Q: What does PBEsol on HSE06 geometries give for the (Sc_Hf + C_O) complex in baddeleyite-type HfO2 (charge +2, spin 1/2, on the O site with 3 Hf at a mean 2.08 Å, about C1 symmetry, nucleus: Hf with 6 O at 2.03 to 2.29 Å and 1 C at 2.44 Å, 2.44 Å from the atom with the most spin) (remark: the isotropic part lacks core polarization)?
A: The ¹⁷⁷Hf Fermi contact hyperfine interaction is 63.2 MHz and the ¹⁷⁷Hf anisotropic hyperfine parameter b (A∥ = a + 2b) is 6.55 MHz.

Task: estimate the r2SCAN on HSE06 geometries result for the (Si_Hf + Si_Hf) complex in hafnon (HfSiO4) (charge +2, spin 1, about C1 symmetry, nucleus: Hf with 8 O at 2.08 to 2.33 Å, 4.01 Å from the atom with the most spin) (remark: the isotropic part lacks core polarization).
Answer: ¹⁷⁷Hf Fermi contact hyperfine interaction -8.50 MHz and ¹⁷⁷Hf anisotropic hyperfine parameter b (A∥ = a + 2b) -0.26 MHz